amorphous InGaZnO4 of low density (4.75 g/cm³), O atom (neighbours Ga at 1.94 Å (which has 3 O), Zn at 2.10 Å (4 O), In at 2.22 Å (4 O), In at 2.35 Å (5 O); H at 1.90 Å; 1.9 Å from the defect) at an O vacancy holding two H (charge +1; as two H on metals; the missing O was bonded to 2 In and 1 Ga; nearest metals Ga at 1.7 Å, In at 2.0 Å, In at 2.4 Å, Ga at 3.3 Å and Zn at 3.9 Å)
functional: HSE06 on r2SCAN geometries
remark: a learned potential made the glass; the structure isn't a minimum in HSE06; this form is never the stable one in HSE06
local s spin magnetization inside the PAW sphere: 0.011 electrons
p contribution to the atom's net spin in its projector augmented-wave (PAW) sphere: 0.171 electrons